Computed values

Q: What does ωB97X-D3(BJ) give for gaseous W(NO)⁺ (quintet, cation of: nitrosyltungsten) (remark: a ground state's spin is unsure)?
A: The W-N distance is 1.810 Å.

Task: estimate the ωB97X-D3(BJ) result for gaseous W(NtBu)2 (name: bis(tert-butylimido)tungsten).
Answer: W-N distance (center to ligand) 1.728 Å and N-W-N angle 113 degrees